{"formula": "CdLaAsSe", "sg": "P3m1", "xc": "r2SCAN+rVV10", "formation energy per atom [eV/atom]": -1.32}
{"formula": "GaFe2(210) slab", "sg": "Pnma", "xc": "r2SCAN", "adsorption energy of intact N2 (r²SCAN) [eV]": -0.60}